Crystal; Symmetry; System; Theory; ⟨dNN⟩ [Å]; Film thickness (nucleus to nucleus) [Å]; Shortest interatomic distance [Å]
Fe2Pt2Pd5; C2/m, #12; (001) surface, 7.8 Å thick film; PBEsol; 2.609; 6.864; 2.588